First-principles data

| compound | case | method | remark | energy of a shear domain wall (Frenkel-Kontorova model) [eV/nm] | energy of a tensile domain wall (Frenkel-Kontorova model) [eV/nm] | width of a tensile domain wall (Frenkel-Kontorova model) [nm] |
|---|---|---|---|---|---|---|
| parallel MoS₂ bilayer whose stacking order changes from AbA BcB to AbA CaC as one layer slides over the other | biaxial strain ε = -1%, site order: bottom to top, uppercase = anion | LDA | not checked against measurements | 1.119 | 1.797 | 5.89 |
| bilayer α-In₂Se₃ with oppositely polarized layers (tetrahedral sides inward) sliding from AcBbA BcCaB into AcBbA CaAbC registry | biaxial strain ε = -1%, site order: bottom to top, uppercase = anion | optB86b-vdW | not checked against measurements; a layer's own planes slip at some shifts, so it may keep its form only by symmetry; sensitive to the choice of valence shells | 0.617 | 1.150 | 6.50 |
| a parallel bilayer of H-MoTe2 sliding from AbA BcB to AbA CaC stacking | at -4% biaxial strain, sites lettered from the bottom, anions in capitals | LDA | not checked against measurements | 1.091 | 1.716 | 6.10 |
| parallel MoSe₂ bilayer whose stacking order changes from AbA BcB to AbA CaC as one layer slides over the other | stacking notation starts at the bottom, capitals mark anions | optB86b-vdW | not checked against measurements; sensitive to the choice of valence shells | 0.908 | 1.451 | 6.05 |
| antiparallel PtSe₂ bilayer undergoing an interlayer translation from the AbC AcB to the AbC BaC registry | biaxial strain ε = +4%, site order: bottom to top, uppercase = anion | optB86b-vdW | not checked against measurements; sensitive to the choice of valence shells | 0.992 | 1.541 | 4.26 |
| parallel WSe₂ bilayer whose stacking order changes from AbA BcB to AbA CaC as one layer slides over the other | stacking notation starts at the bottom, capitals mark anions | rev-vdW-DF2 | not checked against measurements; sensitive to the choice of valence shells | 0.951 | 1.486 | 6.37 |